| Compound | Symmetry | System | Theory | Remark | Result |
|---|---|---|---|---|---|
| La₅Ni₆In₁₁ | No. 65 | r2SCAN structure, axes c < a < b | LAK | - | ballistic-limit conductance per cross-sectional area, current crossing the (111) plane 0.231 ×10¹⁵ S/m² |
| CaHgPb | P63/mmc | r2SCAN structure | HSE06 hybrid DFT | - | ballistic-limit conductance per cross-sectional area, current crossing the (0001) plane 0.254 ×10¹⁵ S/m²; ballistic-limit conductance per cross-sectional area, current crossing the (10-10) plane 0.341 ×10¹⁵ S/m²; ballistic-limit conductance per cross-sectional area, current crossing the (11-20) plane 0.348 ×10¹⁵ S/m²; ballistic-limit conductance per cross-sectional area, current crossing the (10-11) plane 0.357 ×10¹⁵ S/m² |
| YBi₂Cu₂O₄Se₂ | No. 139 | r2SCAN structure | HSE06 hybrid DFT | - | ballistic-limit conductance per cross-sectional area, current crossing the (001) plane 0.0196 ×10¹⁵ S/m²; ballistic-limit conductance per cross-sectional area, current crossing the (100) plane 0.204 ×10¹⁵ S/m²; ballistic-limit conductance per cross-sectional area, current crossing the (110) plane 0.192 ×10¹⁵ S/m²; ballistic-limit conductance per cross-sectional area, current crossing the (101) plane 0.201 ×10¹⁵ S/m²; ballistic-limit conductance per cross-sectional area, current crossing the (111) plane 0.191 ×10¹⁵ S/m² |
| YTe3 | Cmcm | r2SCAN structure, axes a < c < b | r²SCAN with spin–orbit coupling | without dispersion, so weakly bound layers or chains may lie too far apart | ballistic-limit conductance per cross-sectional area, current crossing the (111) plane 0.398 ×10¹⁵ S/m² |
| Ba5Al5Sn | P-6m2 | r2SCAN structure | LAK | - | ballistic-limit conductance per cross-sectional area, current crossing the (0001) plane 0.113 ×10¹⁵ S/m²; ballistic-limit conductance per cross-sectional area, current crossing the (10-10) plane 0.144 ×10¹⁵ S/m²; ballistic-limit conductance per cross-sectional area, current crossing the (11-20) plane 0.152 ×10¹⁵ S/m²; ballistic-limit conductance per cross-sectional area, current crossing the (10-11) plane 0.153 ×10¹⁵ S/m² |
| NbIr | Pmma | - | GGA-PBEsol | not checked against measurements; the lattice has imaginary phonons at 295 K in one or more functionals | ballistic-limit conductance per cross-sectional area, current crossing the (111) plane 1.02 ×10¹⁵ S/m²; direction-averaged specific Sharvin conductance 0.926 ×10¹⁵ S/m² |
| YNi₄Si | No. 65 | r2SCAN structure, axes c < a < b | GGA-PBEsol | - | ballistic-limit conductance per cross-sectional area, current crossing the (001) plane 0.694 ×10¹⁵ S/m²; ballistic-limit conductance per cross-sectional area, current crossing the (100) plane 0.592 ×10¹⁵ S/m²; ballistic-limit conductance per cross-sectional area, current crossing the (010) plane 0.740 ×10¹⁵ S/m²; ballistic-limit conductance per cross-sectional area, current crossing the (110) plane 0.624 ×10¹⁵ S/m²; ballistic-limit conductance per cross-sectional area, current crossing the (101) plane 0.656 ×10¹⁵ S/m²; ballistic-limit conductance per cross-sectional area, current crossing the (011) plane 0.728 ×10¹⁵ S/m² |
| Au₃Zn (R2) | - | r2SCAN structure, axes c < b < a | HSE06 hybrid DFT | - | ballistic-limit conductance per cross-sectional area, current crossing the (111) plane 0.378 ×10¹⁵ S/m² |